DFT results

When a C atom (bonded to O and 2 C, and to O of the surface) of intact adsorbed acetylacetone (enol) on pristine (001) facet of m-HfO2 (coverage = 0.95/nm2) is calculated with r2SCAN ΔSCF on r2SCAN+rVV10 geometries (remark: not checked against measurements; the surface is metastable, as it has a lower form; at best metastable, as a reacted form is lower; a bond of the surface opens), the C 1s core-electron binding energy shift (ΔCEBE) relative to C attached to O and 2 C in gas-phase 2,4-pentanedione, with bond lengths to heavy atoms of 1.25, 1.43 and 1.50 Å is 0.71 eV, the initial-state part of the C 1s shift (relative to C bonded to O and 2 C in gaseous Hacac, 1.25, 1.43 and 1.50 Å from its heavy neighbours) is 1.88 eV and the final-state (screening) part of the C 1s shift (relative to C bonded to O and 2 C in gaseous Hacac, 1.25, 1.43 and 1.50 Å from its heavy neighbours) is -1.17 eV.

When an O atom (of a hydroxyl; neighbours Zn at 2.05 Å (which has 4 O), In at 2.10 Å (5 O), Zn at 2.10 Å (4 O); H at 1.042 Å; 1.04 Å from the defect) at interstitial H (charge +1; as a hydroxyl; nearest metals Zn at 2.5 Å, In at 2.6 Å, Ga at 2.6 Å, Zn at 2.6 Å and Zn at 2.8 Å) in amorphous InGaZnO4 of low density (4.75 g/cm³) is calculated with DFT-r2SCAN (remark: such values missed their lab check; a learned potential made the glass; includes a lasting rearrangement of the glass), the electric quadrupole coupling constant C_Q of the O-17 nucleus is 3.62 MHz and the electric field gradient asymmetry parameter is 0.49.

When the reaction [C6H4N3]* + MoO2Cl2 → Cl* + [C6H4N3]MoO2Cl at a full inhibitor layer of benzotriazole (bound by benzotriazole + OH* → C6H4N3* + H2O; 2.1 per nm²), less one molecule per cell, on amorphous SiO2 film surface with an areal OH density of 4.1/nm² (in-plane cell area 1.45 nm², pressure of the gas 10 Pa) is calculated with transition-state theory on r2SCAN+rVV10 (remark: not checked against measurements; an unconfirmed saddle; one patch of a glass that a learned potential made; the reference layer relaxed to a lower form; the slab has a lower form; with estimated vibrations), the base-10 logarithm of the Arrhenius A factor for reaction from the adsorbed precursor state in s⁻¹ at 400 °C is 13.2 and the log10 of the first-order rate constant for reaction of the adsorbed species, in s⁻¹, at 400 °C is 1.2.

When the reaction cyclo[CH2CH2CH2CHCHCH]* → chd* + H* on Si-terminated C54-TiSi2(111) (chd: 1,3-cyclohexadiene) is calculated with RPBE//rev-vdW-DF2, the activation energy from the adsorbed reactant is 0.98 eV.

When the reaction Ru(tmm)* + O* → Ru(CH2C(CH)CH2)* + OH* on Ru(10-15) (tmm: trimethylenemethane) is calculated with r2SCAN+rVV10//rev-vdW-DF2 (remark: this method puts whole depositions too far uphill), the ΔE of reaction with adsorbates at infinite separation is 0.17 eV.

We ran optB88-vdW//rev-vdW-DF2 on the reaction MoH2Cp2* → MoHCp2* + H* on Mo(110) precovered with 4.6 H per nm² (surface cell area 1.75 nm²) (remark: the same calculation in rev-vdW-DF2 missed its lab check on clean surfaces' barriers; the clean surface's value is doubtful) and found that its change in apparent activation energy relative to the clean surface, both measured from the gas phase is 0.02 eV.

When one impact of a neutral 12 eV H atom on bare Si(100), with buckled dimers (p(2×2)) (incident along the normal, aimed at a point 0.1 Å from the middle of the widest gap between the top atoms, on a line that passes 2.00 Å from Si 1.4 Å below the top and 0.10 Å from Si 2.7 Å below the top, slab at 0 K) is calculated with r2SCAN molecular dynamics (remark: not checked against measurements; one trajectory, not a mean), the final kinetic energy of the scattered H atom is 10.15 eV, the percentage of initial kinetic energy retained by the reflected hydrogen is 84.6 %, the angle of reflection θr of H relative to the normal is 23 deg and the change in flight direction of the H projectile on reflection is 157 deg.

We ran ωB97M-V/SMD//B3LYP-D4 with 12 explicit outer waters on the [Ti(HCO3)(OH)3(H2O)2] species in an aqueous medium (octahedral, singlet, ligand bound by 1 O, protonated at O; ligand, in any protonation state: carbonate) and found that its total intrinsic atomic orbital (IAO) charge on the outer waters is 0.26 e.